Calculated properties

Ti9NbZn2 (P4/mmm) by MVS → density of electronic states g(E) within roughly 0.4 eV on either side of the Fermi level 1.163 states/eV per atom
Cs$_{2}$Sr$_{2}$AsBi (P4mm), tin-on-bismuth substitution, substituted fraction x = 1/4 by r2SCAN+D3(BJ) → substitution energy 1.8 eV
NiCoRhIr(11$\bar{2}$0) (R3m), film thickness 3.9 Å by DFT-PBEsol → magnetization M 0.6 μB/atom
ordered Li$_{4}$OBr$_{1.5}$Cl$_{0.5}$ (Amm2) by PBEsol+D3 → electron effective mass m* 0.42 m₀
ordered MoS$_{0.5}$SeTe$_{0.5}$, atomically thin sheet by DFT-r2SCAN (remark: doubtful) → electron affinity (EA) 3.6 eV
InMgCl$_{3}$ (Pm$\bar{3}$m), neutral antisite magnesium on the indium sublattice, 40-atom simulation cell by DFT (LDA) (remark: doubtful: the cell's symmetry or starting geometry may have kept it from a lower structure) → M$_{tot}$ per cell 1 μ_B, largest local magnetic moment (spin contribution) 0.888 μ_B
ordered Pb$_{4}$CdSe$_{0.5}$S$_{2.5}$Te$_{2}$ (Cm) by DFT-HSE06 (remark: doubtful: the cells may differ in a second way, such as a distortion that only some of them made, so their differences needn't come from the stated change) → computed energy band gap 1.1 eV
MnRu2As (Fm-3m) by DFT (LDA) (remark: doubtful: it includes the strain energy of another functional's geometry) → ΔE$_{f}$ 0.0 eV atom⁻¹
Al$_{2}$IrLa(11$\bar{2}$0) (R3m), film thickness 4.4 Å by DFT-PBEsol → density of electronic states g(E) within roughly 0.2 eV on either side of the Fermi level 0.761 states/eV per atom
Ti4Nb4Zn (I4/mmm) by PET-MAD-S 1.6 (machine-learned potential) → lowest q = 0 optical phonon frequency ν$_{opt}$ (minus sign if imaginary) 71.50 cm⁻¹
Mo8CP3 (P422) by r2SCAN+rVV10 → ΔE$_{f}$ -0.2 eV atom⁻¹
VLiRb$_{2}$Br$_{6}$ (P$\bar{3}$m1), neutral bromine-site vacancy, 30-atom simulation cell by DFT-r2SCAN → spin polarisation in the vicinity of the Fermi level 100 %, M$_{tot}$ per cell 7 μ_B, largest local magnetic moment (spin contribution) 2.211 μ_B
ordered K$_{0.5}$Li$_{0.5}$CuCl$_{2}$ (I222) by HISS → computed direct band gap 5.310 eV
Al$_{4}$Au$_{8}$Y (C2/m) by r2SCAN+SOC → density of electronic states g(E) within roughly 0.4 eV on either side of the Fermi level 0.321 states/eV per atom
AlZr$_{2}$HfN (Cmcm) by MS-PBEl → ΔE$_{f}$ -1.0 eV atom⁻¹
VO(001) (P4/nmm), film thickness 8.9 Å by LDA+SOC → work function Φ 3.7 eV
Cu$_{2}$PdSc$_{2}$ (I4/mmm) by PET-OMat-S (machine-learned potential) (remark: without LO-TO splitting) → ω$_{max}$(Γ) 257 cm⁻¹
Ba4Mg3Ag (P4/mmm), Au substituting for Mg (14-fold site), 1 in 12 by DFT-r2SCAN → density of electronic states g(E) within roughly 0.4 eV on either side of the Fermi level 0.906 states/eV per atom
Ga2AlP3 (Cc), (010) surface, 5.8 Å film by TASK → electron affinity (EA) 4.6 eV
MoW$_{2}$Nb(010) (Immm), film thickness 4.5 Å by DFT-r2SCAN → density of electronic states g(E) within roughly 0.2 eV on either side of the Fermi level 1.178 states/eV per atom
Hf3Zr2C2N3 (R3m) by SevenNet-0 (machine-learned potential) → ΔE$_{f}$ -1.5 eV atom⁻¹
ordered TiTa$_{0.25}$Nb$_{0.75}$Ru$_{2}$ (R$\bar{3}$m) by MACE-MPA-0 (machine-learned potential) → stiffness matrix element C44 45.39 GPa, isotropic Poisson ratio (VRH) 0.388
InCu$_{4}$Dy (F$\bar{4}$3m), yttrium-on-dysprosium substitution, substituted fraction x = 1/4 by DFT-HSE06 (remark: doubtful: the cells may be in different spin or electronic states, so their differences needn't come from the stated change) → density of electronic states g(E) within roughly 0.4 eV on either side of the Fermi level 0.505 states/eV per atom, spin polarisation in the vicinity of the Fermi level -59.53 %, M$_{tot}$ per cell 14.68 μ_B, largest local magnetic moment (spin contribution) 4.686 μ_B
Pd2Au2Bi (P4/mbm), (100) surface, 7.2 Å film by DFT-r2SCAN (remark: doubtful: the cells may differ in a second way, such as a distortion that only some of them made, so their differences needn't come from the stated change) → work function Φ 4.1 eV
HfScTe$_{4}$ (P2/m), atomically thin sheet, 2L by DFT (LDA) → density of electronic states g(E) within roughly 0.2 eV on either side of the Fermi level 0.406 states/eV per atom
YO$_{2}$(010) (C2/m), film thickness 7.4 Å by HISS → computed direct band gap 4.683 eV
CoIrTa$_{4}$ (P4/mcc) by PET-OMat-S (machine-learned potential) → stiffness matrix element C44 71.21 GPa, isotropic Poisson ratio (VRH) 0.357, polycrystalline longitudinal sound velocity 4.416 km s⁻¹, polycrystalline shear wave velocity 2.081 km s⁻¹, elastic Debye temperature θ$_{D}$ 273.2 K
ordered AlP$_{0.4}$Sb$_{0.6}$ (I$\bar{4}$m2) by r2SCAN+rVV10+SOC → electron effective mass m* 0.24 m₀
RbGaPH (P3m1) by PET-MAD-S 1.6 (machine-learned potential) → stiffness matrix element C44 28.33 GPa, isotropic Poisson ratio (VRH) 0.234, polycrystalline longitudinal sound velocity 4.566 km s⁻¹, polycrystalline shear wave velocity 2.692 km s⁻¹, elastic Debye temperature θ$_{D}$ 321.2 K
In$_{2}$SrP$_{2}$(11$\bar{2}$0) (R$\bar{3}$m), film thickness 4.1 Å by DFT-HSE06 → ionization potential 4.1 eV
ZrPd3Hg4 (I4/mmm) by DFT-r2SCAN → volume per atom 19 A^3/atom
gamma-Mg$_{2}$GeO$_{4}$, beryllium-on-magnesium substitution, substituted fraction x = 1/8 by mBEEF (remark: doubtful: it includes the strain energy of another functional's geometry) → substitution energy 1.6 eV